Simulation summary

Compound & Case & Functional & Remark & Transition level above valence band of amorphous Si3N4 (0/-1) [eV] \\
\hline
near-interface V_N in a SiO2/Si3N4 stack & at a depth of 5.0 Å in amorphous Si3N4 from interface 2, 3-fold coordinated by Si & TASK & one site in one model; a metastable level in HSE06; the glass itself may hold the carrier; the same calculation in HSE06 missed its lab check & 0.33 \\